Computed values

AlMe3 adsorbed on fluorinated monoclinic HfO2(001), with 7.6 bridging F per nm², molecular adsorption, coverage 0.95 nm⁻² by rev-vdW-DF2//r²SCAN+rVV10 (remark: not checked against measurements; one of several forms of this termination; counts from the monomer, though the vapour can be largely dimers; the surface is metastable, as it has a lower form) → energy of adsorption, negative when adsorption is favorable -1.41 eV
Mo(N(CH3)2)4 adsorbed on Mo(110) by r²SCAN+rVV10//rev-vdW-DF2 (remark: the same calculation in rev-vdW-DF2 missed its lab check; some starts fell apart, so it may be short-lived) → Ead (negative = bound) -4.40 eV, energy of formation from Mo(s), CH4(g), NH3(g) and H2(g) 5.84 eV
1-dimethylamino-2-methyl-2-propanol adsorbed on bare Cu(111), molecular adsorption, coverage 1.14 nm⁻² by vdW-DF2 (remark: the same calculation in r2SCAN+rVV10 missed its lab check) → energy of adsorption, negative when adsorption is favorable -0.51 eV
(CH3)2NH adsorbed on the clean Pt(111) surface, molecular adsorption, coverage 0.94 nm⁻² by r²SCAN+rVV10 (remark: this method missed its lab check) → energy of adsorption, negative when adsorption is favorable -1.70 eV